Task: estimate the r2SCAN+rVV10 result for the (101) surface of CuInTe2 [I-42d] (ending in Te over In, from the bulk band edges).
Answer: ionization potential 4.84 eV

Q: What does r2SCAN give for ZnTeF₆ (112̄0) [R3̄, rhombohedral] (outermost layer 2 F, subsurface F, from the bulk band edges)?
A: The ionization potential is 7.39 eV.

Q: What does HSE06 give for the (001) surface of K2HgO2 [I4/mmm] (ending in K over O, from the bulk band edges)?
A: The ionization potential is 3.99 eV.

Q: What does HSE06 give for BaSn₂O₃ (010) [C2/c, monoclinic] (outermost layer 2 Sn, subsurface 2 O, from the bulk band edges)?
A: The ionization potential is 3.91 eV.

Q: What does HSE06 give for Sr₃ZnNb₂O₉ (101̄1) [P3̄m1, trigonal] (outermost layer a half layer of ZnO₂, subsurface SrO, from the bulk band edges)?
A: The ionization potential is 6.64 eV.

Task: estimate the r2SCAN+rVV10 result for ordered Mg₀.₂₅Hg₀.₇₅Te (110) [P4̄3m, cubic] (outermost layer MgHgTe₂, subsurface Hg₂Te₂, from the bulk band edges).
Answer: ionization potential 5.26 eV

Task: estimate the HSE06 result for the (010) surface of Sr2HfS4 [Pbam] (ending in S over Hf, from the bulk band edges).
Answer: ionization potential 6.50 eV

Task: estimate the r2SCAN result for Ag₂CuP₄O₁₂ (001) [C2/c, monoclinic] (outermost layer O, subsurface O and P, from the bulk band edges).
Answer: ionization potential 7.82 eV

Q: What does r2SCAN+U give for SrMgCoF₆ (101̄1) [P3̄1c, trigonal] (outermost layer F, subsurface F and Mg, from the bulk band edges)?
A: The ionization potential is 6.47 eV.

Task: estimate the r2SCAN result for Cu₂Al₂TeS₃ (001) [C2, monoclinic] (outermost layer Cu, subsurface Te, from the bulk band edges).
Answer: ionization potential 5.14 eV

Task: estimate the HSE06 result for the (101) surface of BaMoO4 [I41/amd] (ending in Ba over 2 O, from the bulk band edges).
Answer: ionization potential 6.60 eV

Q: What does HSE06 give for La₂O₂Te (101) [I4/mmm, tetragonal] (outermost layer a half layer of Te, subsurface O, from the bulk band edges)?
A: The ionization potential is 5.36 eV.

Q: What does HSE06 give for CuMgZnF₆ (101) [P4₂nm, tetragonal] (outermost layer F, subsurface Zn, F and F, from the bulk band edges)?
A: The ionization potential is 8.74 eV.

Q: What does HSE06 give for the (111) surface of Na5VO5 [Pbcm] (ending in half a plane of Na4O2 over 2 Na, from the bulk band edges)?
A: The ionization potential is 4.22 eV.

Task: estimate the r2SCAN result for the (010) surface of LiReO4 [P-1] (ending in O over LiReO (out of Li2ReO2), half a plane of O and LiO4, from the bulk band edges).
Answer: ionization potential 8.36 eV

Q: What does HSE06 give for ordered Ga₀.₂₅Al₁.₇₅O₃ (101̄1) [R3̄, rhombohedral] (outermost layer 4 O, subsurface GaAl₃, from the bulk band edges)?
A: The ionization potential is 7.98 eV.

Q: What does r2SCAN+rVV10 give for SbAsO₄ (011) [P2₁/m, monoclinic] (outermost layer a half layer of O, subsurface AsO, a half layer of O and Sb, from the bulk band edges)?
A: The ionization potential is 8.79 eV.

Q: What does r2SCAN+rVV10 give for the (11-1) surface of C14H8AgN5 [C2/c] (ending in 2 H over 2 C, from the bulk band edges)?
A: The ionization potential is 5.02 eV.

Task: estimate the HSE06 result for ordered ZnTe₀.₅Se₀.₅ (102) [I4̄2d, tetragonal] (outermost layer Zn, subsurface Zn₂Te₂Se₂, from the bulk band edges).
Answer: ionization potential 5.88 eV

Task: estimate the HSE06 result for AgRuF₆ (101̄4) [R3̄, rhombohedral] (outermost layer F, subsurface F, from the bulk band edges).
Answer: ionization potential 8.71 eV

Q: What does HSE06 give for ordered Ga₀.₁₂₅Al₀.₈₇₅N (021) [Cm, monoclinic] (outermost layer Al₄N₄, subsurface GaAl₃N₄, from the bulk band edges)?
A: The ionization potential is 6.63 eV.

Task: estimate the HSE06 result for the (112) surface of C16H12MnN2O4 [P-1] (ending in H (out of CH) over O (out of OH2), N, half a plane of C, H, 2 H (out of OH2), C (out of CH) and C, from the bulk band edges).
Answer: ionization potential 6.11 eV

Q: What does r2SCAN give for LaY(AsO₄)₂ (001) [I4̄, tetragonal] (outermost layer 2 O, subsurface YAs, from the bulk band edges)?
A: The ionization potential is 7.89 eV.

Q: What does r2SCAN+rVV10 give for K₂SnBr₆ (101) [P4/mnc, tetragonal] (outermost layer Br, subsurface KBr, from the bulk band edges)?
A: The ionization potential is 6.77 eV.

Q: What does HSE06 give for monoclinic AlNbO₄ (001) (outermost layer O, subsurface AlO, from the bulk band edges)?
A: The ionization potential is 7.98 eV.

Task: estimate the HSE06 result for Cu₂MgIn₂S₅ (201̄) [Cm, monoclinic] (outermost layer a half layer of Cu, subsurface S and In, from the bulk band edges).
Answer: ionization potential 4.54 eV

Q: What does HSE06 give for AgCuCdSiTe₄ (103) [I4̄, tetragonal] (outermost layer Te, subsurface Si, from the bulk band edges)?
A: The ionization potential is 5.31 eV.

Task: estimate the r2SCAN result for double perovskite Sr₂CuWO₆ (112) (outermost layer a half layer of O, subsurface O, from the bulk band edges).
Answer: ionization potential 5.82 eV

Task: estimate the r2SCAN+U result for NH₄NaMnP₂O₇·3H₂O (010) [Cc, monoclinic] (outermost layer H, subsurface 2 H, from the bulk band edges).
Answer: ionization potential 5.19 eV

Task: estimate the HSE06 result for the (-121) surface of Li4TeO5 [P-1] (ending in 0.5 O (out of Li4TeO5) over Li4TeO4.5 (out of Li4TeO5) and Li4TeO5, from the bulk band edges).
Answer: ionization potential 8.48 eV

Q: What does HSE06 give for SrAgBiSe₃ (001) [P2₁/m, monoclinic] (outermost layer Se, subsurface BiSe, from the bulk band edges)?
A: The ionization potential is 5.83 eV.

Task: estimate the r2SCAN result for antiferroelectric NaCN (101) (outermost layer CN, subsurface Na, from the bulk band edges).
Answer: ionization potential 7.06 eV